DFT results

[harmonic transition-state theory on rev-vdW-DF2] reaction CH₃C(CH)(CH₃)NH₂* + O* → CH₃C(C)(CH₃)NH₂* + OH* on the Ru(0001) surface (remark: this method missed its lab check on barriers): log10 of the forward rate constant in s⁻¹ at 200 °C, per site at unit coverages = -0.5, log10 of the forward rate constant in s⁻¹ at 300 °C, per site at unit coverages = 1.9, log10 of the forward rate constant in s⁻¹ at 400 °C, per site at unit coverages = 3.6, log10 of the reverse rate coefficient in s⁻¹ per surface site at 300 °C, for unit coverages of the reacting species = 3.2
[harmonic transition-state theory on r²SCAN+rVV10//rev-vdW-DF2] transfer of one O atom from adsorbed cyclo[CH(O)CHCHCHCHCH] to the Ir(111) surface to leave adsorbed C₆H₆ (remark: the same calculation in rev-vdW-DF2 missed its lab check on barriers): log10(k_1/s⁻¹), forward step, T = 200 °C = -0.6, log10(k_1/s⁻¹), forward step, T = 300 °C = 1.8, log10(k_1/s⁻¹), forward step, T = 400 °C = 3.5, log10 of the reverse rate coefficient in s⁻¹ per surface site at 300 °C, for unit coverages of the reacting species = -3.3
[harmonic transition-state theory on optB88-vdW//rev-vdW-DF2] reaction NH₂* + O* → NH* + OH* on the Rh(111) surface (remark: the same calculation in rev-vdW-DF2 missed its lab check on barriers): log10 of the forward rate constant in s⁻¹ at 200 °C, per site at unit coverages = 1.2, log10 of the forward rate constant in s⁻¹ at 300 °C, per site at unit coverages = 3.3, log10 of the forward rate constant in s⁻¹ at 400 °C, per site at unit coverages = 4.7, log10 of the reverse rate coefficient in s⁻¹ per surface site at 300 °C, for unit coverages of the reacting species = 3.0
[harmonic transition-state theory on rev-vdW-DF2] reaction MoH2Cp2* + H* → MoHCp2* + H2* on Mo(110) (remark: this method missed its lab check on barriers; only an estimate, as no saddle converged): log10 of the forward rate constant in s⁻¹ at 200 °C, per site at unit coverages = -2.7, log10 of the forward rate constant in s⁻¹ at 300 °C, per site at unit coverages = 0.4, log10 of the forward rate constant in s⁻¹ at 400 °C, per site at unit coverages = 2.7, log10 of the reverse rate coefficient in s⁻¹ per surface site at 300 °C, for unit coverages of the reacting species = -8.7
[harmonic transition-state theory on rev-vdW-DF2] dissociation of adsorbed CH₃CHCH into CH₃CCH* and H* on Si-terminated Mo₃Si(110) (remark: this method missed its lab check on barriers): log10(k_1/s⁻¹), forward step, T = 200 °C = 6.6, log10(k_1/s⁻¹), forward step, T = 300 °C = 7.7, log10(k_1/s⁻¹), forward step, T = 400 °C = 8.5, log10 of the reverse rate coefficient in s⁻¹ per surface site at 300 °C, for unit coverages of the reacting species = 9.4